Simulation summary

- Au4GeBi2 [No. 11], (110) surface, 9.0 Å film: HSE (remark: doubtful: it includes the strain energy of another functional's geometry) surface energy σ 0.29 J/m2
- InAlB4N6 [No. 156], Ga-on-In substitution, 1 in 4: HISS computed width of the largest electronic gap close to EF 2.569 eV, computed ε(lowest unoccupied) − ε(highest occupied) 2.569 eV